formula	theory	remark	result	expt.
fcc Cu (111)/PbFCl-type BaHCl (001) stack	r2SCAN+rVV10 with HSE06 band edges	this method failed a lab check: a barrier's change between two metals on one substrate	barrier height Φ_Bn 2.02 eV; barrier height Φ_Bp 2.42 eV	-
trigonal SiO₂ (10-10)/rhombohedral Ga₂O₃ (01-12) interface	r2SCAN+rVV10 with HSE06 band edges	-	E_v(SiO₂) - E_v(Ga₂O₃) -0.537 eV; E_c(SiO₂) - E_c(Ga₂O₃) 2.69 eV	the interface of Ga2O3 with SiO2: conduction band offset 2.9 eV (SiO2's edge is the higher, XPS); the interface of Ga2O3 with SiO2 (amorphous): valence band offset 0.43 eV (Ga2O3's edge is the higher, film, PEALD SiO2 deposited at 300 °C, XPS)